Simulation summary

Task: estimate the HISS result for trigonal ordered AlP0.5As0.5 (No. 156) (in the Ga2PAs lattice).
Answer: lowest Γ-point phonon frequency excluding acoustic modes (imaginary reported as negative) 52.32 cm⁻¹

Task: estimate the DFT-PBEsol result for LuNi4Ge (F-43m).
Answer: lowest Γ-point phonon frequency excluding acoustic modes (imaginary reported as negative) 48.28 cm⁻¹

Q: What does PET-OMAD-S (machine-learned potential) give for hexagonal AuCaAs (No. 189)?
A: The lowest Γ-point phonon frequency excluding acoustic modes (imaginary reported as negative) is 46.75 cm⁻¹.

Task: estimate the SevenNet-0 (machine-learned potential) result for InGa2AlSb4 (I-42m).
Answer: lowest Γ-point phonon frequency excluding acoustic modes (imaginary reported as negative) 56.28 cm⁻¹

Q: What does DFT-r2SCAN give for trigonal CaRbSbI6 (No. 149) (biaxially strained by +0.75% in the (0001) plane)?
A: The lowest Γ-point phonon frequency excluding acoustic modes (imaginary reported as negative) is 16.18 cm⁻¹.

Q: What does SOGGA give for tetragonal NiHf (No. 129)?
A: The lowest Γ-point phonon frequency excluding acoustic modes (imaginary reported as negative) is 104.0 cm⁻¹.

Task: estimate the Stillinger-Weber (force field) result for orthorhombic ordered Cd0.5Zn0.5Se0.5Te0.5 (No. 24).
Answer: lowest Γ-point phonon frequency excluding acoustic modes (imaginary reported as negative) 90.78 cm⁻¹

Q: What does DFT-PBEsol give for tetragonal HfCo2Si2 (No. 139) ((100) plane strained biaxially by +1.5%, remaining dimensions unchanged)?
A: The lowest Γ-point phonon frequency excluding acoustic modes (imaginary reported as negative) is 133.2 cm⁻¹.